Computed values

Task: estimate the RS-DDH result for Ca2OPo (P4/nmm).
Answer: calculated smallest direct gap 2.712 eV

Q: What does HSE give for ScLu5N6 (C2/m) (remark: doubtful)?
A: The electron effective mass is 0.19 electron masses.

Q: What does r²SCAN give for RhPdAs (P4/nmm)?
A: The lattice constant a is 3.887 Å, the lattice constant c is 6.171 Å, the density is 10.13 g/cm³, the mean distance to the nearest neighbour is 2.413 Å, the shortest distance from Pd to its first shell of neighbours is 2.397 Å and the longest distance from Pd to its first shell of neighbours is 2.397 Å.

Task: estimate the PET-MAD-S 1.6 (machine-learned potential) result for Au4Pd3Sc2 (C2/m).
Answer: shear modulus (Hill average) 39.02 GPa, Young's modulus (Hill average) 105.5 GPa, Poisson's ratio (Hill average) 0.351, longitudinal speed of sound in a polycrystal 3.615 km/s, transverse speed of sound in a polycrystal 1.731 km/s and elastic Debye temperature 225.5 K

Q: What does optB88-vdW give for Co2FeHf3 (P4/mmm) (remark: doubtful)?
A: The magnetic moment is 0.14 μB per atom.

Q: What does GGA-PBEsol give for Rh6CrLa (P4/mmm) (remark: without LO-TO splitting)?
A: The highest zone-center phonon is 250 cm⁻¹.

Q: What does HSE give for CuAuO (Cmcm)?
A: The calculated smallest direct gap is 1.955 eV.

Q: What does HSE03 give for indium niobate (InNbO4) (P2/c) (+1.5% uniaxial strain along [010])?
A: The calculated smallest direct gap is 4.618 eV and the median energy of the optical transitions is 8.486 eV.

Task: estimate the vdW-DF3-opt1 result for TiW6Ta (P4/mmm).
Answer: density of states within about 0.2 eV of the Fermi level 0.541 states/eV per atom

Task: estimate the MS-B86bl result for Al3Co4Si (R3) (+5.4% shear strain between [1-100] and [0001]).
Answer: density of states within about 0.2 eV of the Fermi level 0.732 states/eV per atom

Task: estimate the HSE06+D3 result for hydrogen chloride (HCl) (Pnma) (remark: doubtful: two programs disagree under rev-vdW-DF2).
Answer: lattice constant b 6.113 Å

Q: What does GGA-PBEsol give for Sn2Si2CGe3 (Cmm2)?
A: The formation energy is 0.32 eV per atom.

Q: What does PET-OMat-S (machine-learned potential) give for SnIrHfLi (F-43m)?
A: The lowest optical phonon at the zone centre (negative if imaginary) is 138.6 cm⁻¹.

Q: What does HSE06@PBE give for an ultrathin sheet of antimony trisulfide (Sb2S3) (+0.8% uniaxial strain along a shortest lattice vector)?
A: The ionization energy is 5.89 eV.

Q: What does GGA-PBEsol give for Al2NbZr3C2 (P-3m1) (P-3m1 order with 0% unlike pairs)?
A: The formation energy is -0.67 eV per atom.

Task: estimate the r²SCAN result for Rh7V (P-6m2).
Answer: bulk modulus 280 GPa

Q: What does HSE give for Ti5W4Ir (P4/mmm)?
A: The calculated band gap is 0.00 eV.

Q: What does SOGGA11 give for VCr2CdO6 (R3) (R3 order with 12% unlike pairs)?
A: The largest spin moment on one atom is 2.779 μB.

Task: estimate the r²SCAN+rVV10 result for Re2Mo2S3Te5 (P3m1).
Answer: volume 22.6 Å³ per atom

Q: What does GGA-PBEsol give for Pt4Si5 (I4/mmm)?
A: The formation energy is -0.11 eV per atom.

Task: estimate the OFR2 result for Au2Co2TeO6 (C2/m).
Answer: largest spin moment on one atom 2.590 μB

Task: estimate the r²SCAN result for Al4Ni3Ru2W (P4mm) (+1% uniaxial strain along [110]).
Answer: mean transverse strain -0.254 %

Task: estimate the PET-OMat-S (machine-learned potential) result for NiAu5As (P4/mmm).
Answer: formation energy 0.12 eV per atom

Task: estimate the PBEsol+DMFT result for CoNiAl6 (R3m).
Answer: largest lasting moment of a d shell in the paramagnet 0.680 μB, largest instantaneous moment of a d shell 1.530 μB and mass enhancement of the quasiparticles 1.607

Task: estimate the GGA-PBEsol result for Sc2Se3 (Fddd).
Answer: volume 23.2 Å³ per atom

Task: estimate the GGA-PBEsol result for Fe3Mn5 (Cmmm) (remark: doubtful).
Answer: transverse speed of sound in a polycrystal 4.153 km/s and elastic Debye temperature 626.8 K

Q: What does WC give for Fe2Ni (P-3m1)?
A: The density of states within about 0.2 eV of the Fermi level is 1.321 states/eV per atom, the spin polarisation near the Fermi level is -72.88 % and the largest spin moment on one atom is 2.639 μB.

Q: What does HSE give for W2PbSrO8 (I-4) (remark: doubtful: two programs disagree under PBEsol)?
A: The electron effective mass is 1.24 electron masses.

Task: estimate the HSE result for HgAg2GeSOTe2 (P1) (+1% biaxial strain in the (001) plane).
Answer: calculated smallest direct gap 0.306 eV

Q: What does HSE give for Fe5Co2Pt (R3m) (+4.5% biaxial strain in the (0001) plane)?
A: The density of states within about 0.2 eV of the Fermi level is 0.271 states/eV per atom, the spin polarisation near the Fermi level is -9.35 %, the largest spin moment on one atom is 3.412 μB, the energy relative to the unstrained cell is 53.61 meV/atom and the mean in-plane stress, positive in tension is 14.07 GPa.

Q: What does GGA-PBEsol give for AlMo2N (P6_3/mmc)?
A: The formation energy is -0.32 eV per atom.

Q: What does WC give for Li8Ge (I4/mmm) (remark: doubtful: it includes the strain energy of another functional's geometry)?
A: The formation energy is -0.15 eV per atom.